DFT results

K5AuAs2 [P6_3/mmc, hexagonal], conduction-band electrons by r²SCAN + SOC (remark: The undoped crystal's own electrons and holes change the coefficient by 10 μV/K or more up to 10¹⁸ per cm³ at 900 K, and the second set's often at heavier doping and lower temperature too. Those values hang on the gap, and on giving electrons and holes the same relaxation time. r2SCAN usually makes a gap too narrow. HSE06 gives these bands a gap of 1.00 eV) => Seebeck coefficient at room temperature and a carrier concentration of 1e+20 cm⁻³ -44 μV K⁻¹
Zn2TeS [Cm] by DFT (r2SCAN) => r.m.s. amplitude of vibration of zinc parallel to the a axis at 298 K 0.111 Å, square root of the b-axis mean-square displacement of Zn at 298 K 0.116 Å, r.m.s. amplitude of thermal vibration of Zn along the c-axis at T = 298 K 0.113 Å, r.m.s. amplitude of vibration of tellurium parallel to the a axis at 298 K 0.098 Å, square root of the b-axis mean-square displacement of Te at 298 K 0.101 Å, r.m.s. amplitude of thermal vibration of Te along the c-axis at T = 298 K 0.097 Å
tetragonal NaMgAs(001)/cubic PbSe(100) interface by r²SCAN+rVV10 with HSE06 band edges (remark: this method missed its lab check) => electron barrier from PbSe into NaMgAs 1.25 eV
Ni2AuAl2 [P4/mbm, tetragonal] by DFT (r2SCAN) => electric field gradient Vzz at Au 8.55 ×10²¹ V/m², asymmetry parameter of the electric field gradient at Au 0.00
D0a Cu3Al(100) on a zinc-blende BN(111)B substrate by r²SCAN+rVV10 with HSE06 band edges (remark: this method failed a lab check: a barrier's change between two metals on one substrate) => electron barrier height 3.22 eV, hole barrier height 2.57 eV
BaAs2O6 [C2/c, monoclinic], barium self-interstitial (Ba_i), in the growth that favours it most by r²SCAN with HSE06 band edges (remark: further charges may be stable) => defect formation energy at the valence band maximum (q = +2) -0.91 eV, defect formation energy at the valence band maximum (q = +1) 2.49 eV, defect formation energy at the valence band maximum (q = 0) 4.98 eV
Rb3Tl2I5 [C2/m], interstitial Tl by hybrid DFT (HSE06) => (0/−) thermodynamic transition level below the conduction band edge 0.71 eV
calcium dihydrogen diphosphate [C2/c, monoclinic], at 600 K by DFT (r2SCAN) => frequency at 90% cumulative lattice thermal conductivity for 100 nm grains 242 cm^-1